Computed values

DSH gives a zirconium dopant on a vanadium site (Zr<sub>V</sub>) in Rb<sub>2</sub>VMnF<sub>6</sub> (Fm-3m, #225) (1/4 substitution) a calculated width of the largest electronic gap close to E<sub>F</sub> of 3.695 eV, a total spin moment per cell of 9 Bohr magnetons and a largest local spin magnetic moment μ<sub>spin</sub> of 4.713 Bohr magnetons.
HSE predicts that the Ni<sub>6</sub>In<sub>2</sub>C(111) surface (Fm-3m, #225) (t<sub>film</sub> = 13.0 Å) (remark: doubtful: it includes the strain energy of another functional's geometry) has a surface energy σ of 1.47 J m-2.
rev-vdW-DF2 gives a two-dimensional crystal of TiSn<sub>3</sub>S<sub>7</sub>Se (Pm, #6) (2 monolayers) (remark: doubtful) an E<sub>vac</sub> − E<sub>VBM</sub> of 6.22 eV.
DFT-LDA gives Mg<sub>4</sub>Pd<sub>5</sub>Bi (P4/mmm, #123) (remark: doubtful: it includes the strain energy of another functional's geometry) an E<sub>form</sub> of -0.60 eV atom⁻¹.
DFT-LDA gives a neutral Ga vacancy (site 2 of 4) in In2Ga6P7As (Cm) (32-atom cell, from the pure elements) (remark: doubtful: it includes the strain energy of another functional's geometry) a formation enthalpy of 3.82 eV.
HSE predicts that MgAuCu2 (I4/mmm) has a density of electronic states g(E) within roughly 0.4 eV on either side of the Fermi level of 0.244 states/eV per atom, a modulus of rigidity (Hill average) of 40.19 GPa, an E<sub>Hill</sub> of 106.8 GPa, an elastic tensor component C<sub>11</sub> of 135.4 GPa, an elastic tensor component C<sub>12</sub> of 82.18 GPa and an elastic tensor component C<sub>13</sub> of 93.40 GPa.
PBEsol+DMFT predicts that a sulfur dopant on a chlorine site (SCl) (1-fold site) in H<sub>4</sub>Pb<sub>2</sub>CuO<sub>4</sub>Cl<sub>2</sub> (P4mm, #99) (1/4 substitution) has a largest local d moment surviving at long times in the paramagnet of 0.861 Bohr magnetons and a highest instantaneous on-site magnetic moment of the d electrons of 0.972 Bohr magnetons.
HSE gives an antimony dopant on an arsenic site (SbAs) (site 2 of 3) in InAl<sub>5</sub>N<sub>3</sub>As<sub>3</sub> (Cm, #8) (11.1% Sb substitution) a calculated E<sub>LUMO</sub> − E<sub>HOMO</sub> of 0.078 eV.
DD-PBE0 predicts that an antimony dopant on a nickel site (SbNi) in NiC<sub>4</sub>N<sub>6</sub> (P4<sub>2</sub>/mnm, #136) (1/4 substitution) has a calculated width of the largest electronic gap close to E<sub>F</sub> of 3.621 eV, a calculated E<sub>LUMO</sub> − E<sub>HOMO</sub> of 0.000 eV, a total spin moment per cell of 5 Bohr magnetons and a largest local spin magnetic moment μ<sub>spin</sub> of 1.729 Bohr magnetons.
BEEF-vdW predicts that Al substituting for In (4-fold site) in ScIn2S4 (Imma) (1 in 8) (remark: doubtful: it includes the strain energy of another functional's geometry) has a ΔE<sub>sub</sub> of -1.22 eV.
GGA-PBEsol gives a neutral vacancy on the titanium sublattice (VTi) (5-fold site) in BaTi<sub>4</sub>O<sub>6</sub> (P4/mmm, #123) (relative to the pure elements, supercell of 33 atoms) a formation enthalpy of 4.08 eV.
r²SCAN predicts that a vanadium dopant on a titanium site in Ti<sub>2</sub>ZnN MAX phase (1/16 substitution) has a density of electronic states g(E) within roughly 0.4 eV on either side of the Fermi level of 0.503 states/eV per atom.
HSE gives the (010) surface of CdHg4SeTe4 (Imm2) (4.6 Å film) a calculated energy gap of 1.73 eV.
DFT-LDA predicts that Ag<sub>3</sub>Cu<sub>2</sub> (I4/mmm, #139) has a density of electronic states g(E) within roughly 0.2 eV on either side of the Fermi level of 0.287 states/eV per atom.
TASK gives a neutral Zn vacancy (site 2 of 3) in CdZn5S3Se3 (R3) (24-atom cell) (remark: doubtful) a total spin moment per cell of 0.295 Bohr magnetons and a largest local spin magnetic moment μ<sub>spin</sub> of 0.048 Bohr magnetons.
DFT-LDA predicts that the Fe(111) surface (Fm-3m, #225) (t<sub>film</sub> = 9.8 Å) (remark: doubtful) has a largest local spin magnetic moment μ<sub>spin</sub> of 0.000 Bohr magnetons.
rev-vdW-DF2 predicts that TlAg<sub>3</sub>Al<sub>2</sub>F<sub>10</sub> (Pmm2, #25) has an Ag–neighbour distance averaged over the 4 closest atoms of 2.434 Å.
AM05 predicts that TaNb<sub>2</sub>Ru<sub>3</sub>GeSi<sub>2</sub> (Amm2, #38) (remark: doubtful: it includes the strain energy of another functional's geometry) has an E<sub>form</sub> of -0.59 eV atom⁻¹.
HSE gives VMoB2 (Pmc21) a density of electronic states g(E) within roughly 0.4 eV on either side of the Fermi level of 0.349 states/eV per atom, a modulus of rigidity (Hill average) of 229.0 GPa, an E<sub>Hill</sub> of 555.9 GPa, a highest zone-center phonon frequency of the computed cell of 745.7 cm^-1, a formation energy referenced to the Pnma phases of VB and MoB of -24.25 meV/atom and a Poisson's ratio (Voigt–Reuss–Hill average) of 0.213.
r²SCAN predicts that Cs<sub>2</sub>CaMgBi<sub>2</sub> (P-4m2, #115) has a CBM effective mass of 0.14 m_0.
r²SCAN gives a (0001)-oriented film of Sc<sub>3</sub>Zr (thickness ~8 Å, Lu replacing the outermost Sc atoms) a work function Φ of 3.88 eV.
DFT-LDA predicts that a two-dimensional crystal of Bi<sub>2</sub>In<sub>2</sub>Sb<sub>2</sub>Te<sub>9</sub> (C2/m, #12) (1 layer thick) has a calculated energy gap of 0.38 eV.
GGA-PBEsol gives IrRh (Pmmn, #59) (remark: doubtful) a Fermi-surface average of v<sub>F</sub> of 4.634 10⁵ m/s.
GGA-PBEsol gives Ga<sub>2</sub>Al<sub>6</sub>N<sub>7</sub>P (P3m1, #156) an incompressibility of 171 GPa.